hydroxylated (0001) slab of wurtzite ZnO (bridging OH: 5.6 nm⁻²), C atom (bonded to 3 H and N; one of 2 alike) of intact adsorbed SiMe3(NMe2), adsorption density 0.92 nm⁻²; PBEsol ΔSCF on r2SCAN+rVV10 geometries (remark: not checked against measurements; the slab has an unscreened polarization field; a bond of the surface opens); ΔBE(C 1s) vs. C bonded to 3 H and 1 N in Me3SiNMe2(g) -1.92 eV
α-cristobalite SiO2(101) surface with 4.9 single silanol groups per nm², C atom (in C9H22O4V; bonded to 3 H and C; one of 6 alike) of the adsorbed product of the step O-H* + VO(OiPr)3 → O-V(OH)(OiPr)3*, adsorption density 0.61 nm⁻²; HSE06 ΔSCF on r2SCAN+rVV10 geometries (remark: not checked against measurements; the product may have lower forms); core-level C 1s binding-energy shift (relative to C bonded to 3 H and C in gaseous VO(OiPr)3) 0.04 eV
hydroxylated monoclinic HfO2(001), with 7.6 bridging OH per nm², C atom (in C5H7O2; bonded to 3 H and C; one of 2 alike) of reacted acetylacetone (enol) (split into C5H7O2 (on Hf) and H (on O)), coverage 0.95 per nm²; r2SCAN ΔSCF on r2SCAN+rVV10 geometries (remark: not checked against measurements; other products may be lower); C 1s BE shift relative to the free Hacac molecule (C bonded to 3 H and C), 2-atom average -1.18 eV; initial-state part of the C 1s shift (relative to C bonded to 3 H and C in gaseous Hacac, a mean over 2 such atoms) 0.01 eV; final-state (screening) part of the C 1s shift (relative to C bonded to 3 H and C in gaseous Hacac, a mean over 2 such atoms) -1.19 eV
Mo(110) slab with a p(2×1) array of O adatoms in threefold-coordinated hollows (½ monolayer), C atom (in C13H17HfO; bonded to H, 2 C and Hf; one of 8 alike) of reacted Hf(MeCp)2Me(OMe) (split into C13H17HfO (on Mo and O) and CH3 (on Mo)), adsorption density 0.55 nm⁻²; PBEsol ΔSCF on r2SCAN+rVV10 geometries (remark: not checked against measurements; other products may be lower); core-level C 1s binding-energy shift (relative to C bonded to H, 2 C and Hf in gaseous Hf(MeCp)2Me(OMe), a mean over 8 such atoms, after adding the adsorbate-free surface's work function) -0.17 eV
clean c-TaN(100) with a distorted structure, C atom (bonded to 2 H, C and Ga; one of 2 alike) of intact adsorbed GaEt3, adsorption density 0.65 nm⁻²; RPBE ΔSCF on r2SCAN+rVV10 geometries (remark: not checked against measurements; the thin slab distorts; the surface is metastable, as it has a lower form; the slab is probably too thin, so it may be 0.4 eV off; the hole is probably overscreened in this small cell); core-level C 1s binding-energy shift (relative to C bonded to 2 H, C and Ga in gaseous GaEt3, after adding the adsorbate-free surface's work function) -1.51 eV
nitrided SiO2 on the 4H-SiC{0001} faces, C atom (bonded to 4 Si at 1.83 to 1.90 Å; 2.2 Å from the defect's centre; 4.0 Å into the 4H-SiC from the interface at the Si face (0001) of 4H-SiC) at interstitial H (charge -1; 2.5 Å into the 4H-SiC from the interface at the Si face (0001) of 4H-SiC) in a stack; PBEsol ΔSCF on HSE06 geometries (remark: atoms' shifts narrowly missed their lab check; one small model of the interface); C 1s core-level shift (CLS) referenced to the average binding energy inside the 4H-SiC with the defect absent -0.89 eV; initial-state component of the C 1s binding-energy shift, referenced to the average peak position inside pristine 4H-SiC -0.91 eV; final-state contribution to the C 1s core-level shift relative to the mean line inside defect-free 4H-SiC 0.02 eV
4H-SiC, Sc substitutional on Si (Sc_Si), 4H polytype, charge -1, on the Si site with 4 C at 1.88 to 1.89 Å, atom: C with 3 Si at 1.82 to 1.83 Å and 1 Sc at 2.11 Å, 2.1 Å from the defect; HSE06 ΔSCF on r2SCAN geometries (remark: such values missed their lab check); ΔEB(C 1s) relative to the same site in the perfect lattice -1.42 eV; C 1s core-level binding energy shift relative to the average over C sites in the perfect crystal -1.45 eV
bare Ru(0001) surface, C atom (bonded to 4 C; C-C 1.52 to 1.54 Å) of intact adsorbed 2,2,6,6-tetramethyl-3,5-heptanedione (enol), adsorption density 0.63 nm⁻²; RPBE ΔSCF on r2SCAN+rVV10 geometries (remark: not checked against measurements); core-level C 1s binding-energy shift (relative to C bonded to 4 C in gaseous Hthd, 1.51, 1.53, 1.54 and 1.54 Å from its heavy neighbours, after adding the adsorbate-free surface's work function) -0.79 eV
bare monoclinic ZrO2(-111), C atom (in C3H7O; bonded to H, O and 2 C) of reacted Ti(OiPr)4 (split into C9H21O3Ti (on O and Zr) and C3H7O (on Zr)), coverage 0.56 per nm²; HSE06 ΔSCF on r2SCAN+rVV10 geometries (remark: not checked against measurements; other products may be lower); core-level C 1s binding-energy shift (relative to C bonded to H, O and 2 C in gaseous Ti(OiPr)4) -0.73 eV
Si(100)-2×1 surface saturated with H–Si–Si–OH dimers, all oriented the same way within a row, C atom (in CH2O; bonded to 2 H and O, and to Si of the surface) of reacted HCHO (inserted into a surface Si-Si bond), adsorption density 0.85 nm⁻²; HSE06 ΔSCF on r2SCAN+rVV10 geometries (remark: not checked against measurements; the surface is metastable, as it has a lower form; other products may be lower); chemical shift of the carbon 1s binding energy relative to carbon bound to 2 H and O in HCHO vapour -4.44 eV
bare, unpassivated (10-10) GaN, C atom (in CH3; bonded to 3 H, and to Ga of the surface) of reacted SiHMe3 (split into C2H7Si (on N) and CH3 (on Ga)), adsorption density 1.01 nm⁻²; PBEsol ΔSCF on r2SCAN+rVV10 geometries (remark: not checked against measurements; other products may be lower); core-level C 1s binding-energy shift (relative to C bonded to 3 H and Si in gaseous SiHMe3) -1.35 eV
bare Ta(110) surface, C atom (bonded to 3 H and C) of intact adsorbed EtSH, adsorption density 0.81 nm⁻²; PBEsol ΔSCF on r2SCAN+rVV10 geometries (remark: not checked against measurements; at best metastable, as a reacted form is lower; a charge-transfer final state, so the main line may lie higher); core-level C 1s binding-energy shift (relative to C bonded to 3 H and C in gaseous EtSH, after adding the adsorbate-free surface's work function) -0.89 eV